DFT results

Formula & System & Functional & Remark & Result \\
\hline
bare cubic TaN(100), distorted & reaction Hf(NMe2)4 → C8H23HfN4* + H* (by C-H scission, on the surface's metal atoms; Hf(NMe2)4 = tetrakis(dimethylamido)hafnium) at a full inhibitor layer of (dimethylamino)trimethylsilane (bound by SiMe3(NMe2) → SiC5H14N* + ½ H2; 1.9 per nm²), less one molecule per cell,, 1.54 nm² cell & optB88-vdW//r2SCAN+rVV10 & not checked against measurements; its electronic state is in doubt; no path to this product was searched; the ideal slab's distortion is peculiar to this cell & ΔE_rxn (separated reactants → adsorbed products) -1.75 eV \\
TiN(111), with a full layer of O in the places of the next N, and H on one O in three, carrying the product of O-H* + Ru(dmbd)(CO)3 → O-Ru(CO)3(dmbd·H)* & reaction Ru(CO)3(dmbd·H)* + H2 → RuH(CO)3(dmbd·H)* + H* (with that H on an atom that held the fragment), surface cell area 0.93 nm² & RPBE//r2SCAN+rVV10 & not checked against measurements; includes a rearrangement of the surface & activation energy from the adsorbed state 0.26 eV \\
NH2- and H-passivated Si(100)-(2×1) with one of each on every dimer and the NH2 groups lined up on a single side of the row & methoxo(methyl)bis(methylcyclopentadienyl)hafnium adsorbed, surface cell area 1.18 nm² & r2SCAN+rVV10 & not checked against measurements; crowded by its periodic images & adsorption energy of the intact molecule, negative when bound -0.83 eV \\
amorphous HfO2 with 6.7 OH per nm² & reaction C8H11O2Si* + H2O → C8H12O3Si + H* at a full inhibitor layer of trimethoxy(phenyl)silane (bound by SiPh(OMe)3 + H* → SiC8H11O2* + CH4O; 2.5 per nm²), 1.19 nm² cell, gas at 10 Pa & transition-state theory on rev-vdW-DF2//r2SCAN+rVV10 & r2SCAN+rVV10 missed its lab check on layers' densities and losses; a higher saddle may lie on the way; one patch of a glass that a learned potential made; the loss may only thin the layer; with estimated vibrations & log10 of the net rate per site in s⁻¹ at 150 °C, ignoring competing reactions -7.4; log10 of the net rate per site in s⁻¹ at 250 °C, ignoring competing reactions -5.4; log10 of the net rate per site in s⁻¹ at 350 °C, ignoring competing reactions -4.0; log10 of the net rate per site in s⁻¹ at 450 °C, ignoring competing reactions -2.9 \\
pristine Cu(111) & reaction Ru(tmm)(CO)3 → Ru(tmm)(CO)2* + CO* (Ru(tmm)(CO)3 = tricarbonyl(trimethylenemethane)ruthenium) at a full inhibitor layer of diethyl sulfide (bound by Et2S → C4H9S* + ½ H2; 2.7 per nm²), in-plane cell area 1.48 nm², pressure of the gas 10 Pa & transition-state theory on optB88-vdW//r2SCAN+rVV10 & not checked against measurements; the inhibitors move aside, over an unknown barrier; the top may be a constrained point on the way into the layer; with estimated vibrations & Arrhenius activation energy Ea with the adsorbed state as initial state, T = 250 °C 1.58 eV; log10 of the forward rate constant from the adsorbed state (s⁻¹) at 250 °C -2.7; base-10 logarithm of the reverse rate coefficient in s⁻¹ at 250 °C 8.4; log10(r_fwd / s⁻¹) per site at 250 °C, reverse reaction neglected -12.3 \\
pristine W(110) & reaction C2H5S* + H2O → EtSH + OH* at a full inhibitor layer of ethanethiol (bound by EtSH → C2H5S* + ½ H2; 6.1 per nm²), in-plane cell area 1.48 nm², pressure of the gas 10 Pa & transition-state theory on r2SCAN+rVV10 & this method missed its lab check on layers' densities and losses & log10 of the rate coefficient for desorption of the gaseous product in s⁻¹ at 250 °C 5.9; log10 of the reactive sticking probability at 250 °C -12.8 \\
bare NiSi(010) surface, indexed in Pnma with b as the shortest axis & bis(ethylcyclopentadienyl)ruthenium adsorbed on a full inhibitor layer of aniline (bound by aniline → C6H6N* + H*; 2.7 per nm²), surface cell area 1.13 nm² & r2SCAN+rVV10 & not checked against measurements; the slab has a lower form & adsorption energy of the intact molecule, negative when bound -0.98 eV \\
pristine Ru(0001) compared to a-TiO2 with a surface OH density of 4.1 per nm² & initial uptake of bis(2,4-dimethylpentadienyl)ruthenium with no inhibitor, precursor pressure of 10 Pa & transition-state theory on optB88-vdW//r2SCAN+rVV10 (no better than guessing on published processes) & r2SCAN+rVV10 missed its lab check on sticking probabilities; first steps on ideal surfaces, not a film's selectivity; one patch of a glass that a learned potential made; this approach missed its lab check on selectivity; uptake on Ru(0001) may be too high; uptake on TiO2 may be too high & log10 of the relative uptake rate on Ru(0001) versus TiO2 at 150 °C 0.1; log10 of the relative uptake rate on Ru(0001) versus TiO2 at 250 °C 0.1; log10 of the relative uptake rate on Ru(0001) versus TiO2 at 350 °C 0.1 \\
amorphous MoO3 with 4.1 × 10¹⁴ OH/cm² (model of Mo native oxide) & HfCl4 adsorbed on a full inhibitor layer of pyridine (bound by pyridine → C5H4N* + H*; 2.0 per nm²), less one molecule per cell,, surface cell area 1.46 nm² & r2SCAN+rVV10 & not checked against measurements; a better pose may have been missed; one patch of a glass that a learned potential made & adsorption energy of the intact molecule, negative when bound -1.78 eV \\
H-capped germanium (100)-(2×1) surface, one H on each atom of the dimers & reaction Ge-H* + HfCl4 → Ge-Cl* + HfHCl3, surface cell area 1.28 nm² & ωB97M-V//r2SCAN+rVV10 & r2SCAN+rVV10 missed its lab check on barriers & activation energy from the adsorbed state 1.38 eV; ΔE‡ relative to the separated reactants 0.71 eV \\
amorphous Ta2O5 with 4.7 OH per nm², carrying the product of Ru(PhEt)(Et-chd) → RuC8H12* + C8H10* (and then C8H10 leaves to the gas) & reaction Ru(Et-chd)* + H2 → RuH(Et-chd·H)*, 1.27 nm² cell & optB88-vdW//r2SCAN+rVV10 & not checked against measurements; a barrierless path may exist; a lower path may exist; includes a rearrangement of the surface; one patch of a glass that a learned potential made; the precursor's own reaction is doubtful; the slab has a lower form & activation energy from the adsorbed state 0.81 eV \\
bare Ru(0001) & reaction MoO2(acac)2 → MoO2(acac)* + acac* (MoO2(acac)2 = bis(acetylacetonato)dioxomolybdenum), 1.57 nm² cell & r2SCAN+rVV10 & this method missed its lab check on barriers; a higher saddle may lie on the way; an unconfirmed saddle & ΔE‡ relative to the separated reactants -3.35 eV \\
pristine Pt(111) & reaction [C5H4N]* + Hf(NMe2)4 → NMe2* + [C5H4N]Hf(NMe2)3* (Hf(NMe2)4 = tetrakis(dimethylamido)hafnium) at a full inhibitor layer of pyridine (bound by pyridine → C5H4N* + ½ H2; 4.2 per nm²), in-plane cell area 1.67 nm², pressure of the gas 10 Pa & transition-state theory on r2SCAN+rVV10 & not checked against measurements; from a constrained structure, not a true saddle; with estimated vibrations & log10 of the first-order pre-exponential factor for reaction of the adsorbed species in s⁻¹ at 250 °C 7.9; log10 of the forward rate constant from the adsorbed state (s⁻¹) at 250 °C -22.1 \\
Si0.5Ge0.5(100), with OH on each dimer's Si and H on its Ge, on alternate sides of the row versus amorphous HfO2 with 6.7 OH per nm² & initial uptake of tetrakis(dimethylamido)hafnium with no inhibitor, precursor at 10 Pa & transition-state theory on HSE06-D3(BJ)//r2SCAN+rVV10 (no better than guessing on published processes) & r2SCAN+rVV10 missed its lab check on sticking probabilities; first steps on ideal surfaces, not a film's selectivity; one patch of a glass that a learned potential made; this approach missed its lab check on selectivity; uptake on hydroxylated SiGe may be too high & log10 of the uptake rate on hydroxylated SiGe over that on HfO2 at 150 °C 0.0; log10 of the uptake rate on hydroxylated SiGe over that on HfO2 at 250 °C 0.0; log10 of the uptake rate on hydroxylated SiGe over that on HfO2 at 350 °C 0.0 \\
amorphous Si3N4 with 4.3 NH2 and 4.3 NH per nm², carrying the product of RuCpEt(CO)2 → RuC9H10O2* (with new covalent bonds) & H2 adsorbed, 1.16 nm² cell & transition-state theory on rev-vdW-DF2//r2SCAN+rVV10 & not checked against measurements; one patch of a glass that a learned potential made; the reference surface relaxed to a lower form; the slab has a lower form & log10 of the rate constant for non-dissociative desorption in s⁻¹ at 350 °C 13.1; log10 of the rate constant for non-dissociative desorption in s⁻¹ at 450 °C 13.0 \\
pristine Co(0001) & reaction CoCp(CO)2 → Co(C5H5)(CO)* + CO* (CoCp(CO)2 = dicarbonyl(cyclopentadienyl)cobalt) at a full inhibitor layer of aniline (bound by aniline → C6H6N* + ½ H2; 2.0 per nm²), surface cell area 1.47 nm² & optB88-vdW//r2SCAN+rVV10 & not checked against measurements; the inhibitors move aside, over an unknown barrier & ΔE_rxn (separated reactants → adsorbed products) -2.73 eV \\